Simulation summary

shorted FeCAP made of (001)-oriented Pca21 Hf0.5Zr0.5O2 and (111)-oriented, titanium-terminated TiN electrodes, 8 cation planes thick, ordered alloy, rock-salt TiN strained to fit the film, abrupt single-domain model, polarization counted from cubic fluorite, with 1/2 O removed and 1/2 F added for each outermost cation at its top interface, polarized away from the top interface by r2SCAN+rVV10 (remark: not checked against measurements; the film became distorted at an interface) -> Pz(mid-film structure) − Pz(cubic fluorite) at zero field 49.4 μC/cm2, electric displacement D at the film center 48.0 μC/cm2, strain normal to the interface at the film's mid-thickness, taking bulk with the same in-plane lattice as zero 0.2 %, mean out-of-plane polar cation–anion off-centring in the bulk material 0.29 Å